Calculated properties

Calculations on atomic Cl adsorbed on hydroxylated bixbyite In2O3(111), with 3.4 bridging OH per nm² (adsorbate density 0.56 nm^-2) with r2SCAN+rVV10 (remark: a self-trapped state could be lower; the gap nearly closes, so it's sensitive to the cell and method) yield a d_min(Cl_ads-In_surf) of 2.87 Å.